compound	case	theory	remark	abs. IP polar displacement, cations vs. anions, film center [angstrom]	absolute out-of-plane polar displacement of the cations with respect to the anions at mid-film [angstrom]
isolated slab with 7 metal-atom layers built from bulk non-polar Pbcn Hf0.5Zr0.5O2 in the (101) orientation	indexed on a 4.9 × 5.7 × 5.2 Å cell, Hf and Zr in alternate planes, bare	r2SCAN+rVV10	not checked against measurements	0.130	0.000